Computed values

orthorhombic TiPdSi (Pnma, #62), zinc dopant on a palladium site (Zn_{Pd}), 12.5% Zn substitution | r²SCAN+D3(BJ)-ATM | computed E_LUMO − E_HOMO: 0.000 eV
monoclinic In₃PAs₂ (P2₁, #4), neutral arsenic vacancy (V_{As}) (site 2 of 2), periodic cell with 24 atoms | r²SCAN+D3(BJ)-ATM (remark: doubtful: the moment doesn't fit the electron count, so bands are partly filled on this k-mesh) | computed E_LUMO − E_HOMO: 0.000 eV
chalcopyrite silver indium sulfide (I-42d, #122), titanium dopant on an indium site (Ti_{In}), 1-in-10 replacement | HSE06 | computed E_LUMO − E_HOMO: 1.218 eV | M_tot per cell: 1 μ_B | maximum local spin moment: 0.851 μ_B
monoclinic Na₂MnGeO₄ (Pc, #7), copper dopant on a manganese site (Cu_{Mn}), 1-in-4 replacement | DD-r²SCANH | computed E_LUMO − E_HOMO: 4.559 eV | M_tot per cell: 16 μ_B | maximum local spin moment: 4.293 μ_B
tetragonal In₄PAs₂Sb (P-42m, #111), neutral antimony-on-arsenic antisite defect (Sb_{As}), periodic cell with 32 atoms | PBEsol | computed E_LUMO − E_HOMO: 0.000 eV
trigonal In₄GaAlP₆ (P3m1, #156), selenium dopant on a phosphorus site (Se_{P}) (site 4 of 6), 1-in-18 replacement | r2SCAN | computed E_LUMO − E_HOMO: 0.000 eV
beta-molybdenum disilicide, hafnium dopant on a molybdenum site (Hf_{Mo}), 1-in-9 replacement | PBEsol | computed E_LUMO − E_HOMO: 0.000 eV
rhombohedral GaAl₆N₃P₄ (R3m, #160), neutral aluminum vacancy (V_{Al}) (site 1 of 6), periodic cell with 42 atoms | HISS | computed E_LUMO − E_HOMO: 0.000 eV
orthorhombic WMoS₃Se (Imm2, #44), neutral tungsten vacancy (V_{W}), periodic cell with 24 atoms | r²SCAN+D3(BJ) | computed E_LUMO − E_HOMO: 0.000 eV
orthorhombic Cu₂SiS₃ (Cmc2₁, #36), tin dopant on a copper site (Sn_{Cu}), 1-in-12 replacement | PBEsol | computed E_LUMO − E_HOMO: 0.000 eV
monoclinic Hg₄Zn₃Se₂Te₅ (Cm, #8), gallium dopant on a mercury site (Ga_{Hg}) (site 3 of 4), 1-in-12 replacement | HSE06 | computed E_LUMO − E_HOMO: 0.000 eV
triclinic SrPbTi₂O₆ (P-1, #2), neutral lithium interstitial (Liᵢ), periodic cell with 40 atoms | DSH | computed E_LUMO − E_HOMO: 0.000 eV